First-principles data

According to PBEsol, Ga3AlO6 [Cm, monoclinic] has an atomic volume of 10.2 Å3/atom.

At the PBE level, the (11-20) surface plane of Mg2HgZn2Te5 [R3m, rhombohedral] (4.5 Å thick film) shows a surface formation energy of 0.18 J/m2.

According to PET-MAD-S 1.6 (machine-learned potential), a neutral N interstitial in Mg2AlB6 [P6/mmm] (36-atom cell, from the pure elements) has a ΔEf of 1.50 eV.

At the RPBE level, the (10-10) surface plane of h-BN-type magnesium oxide (15.1 Å thick film) shows an IP of 5.05 eV. In experiments on MgO (Fm-3m), the ionisation energy is 6.7 eV (MIES).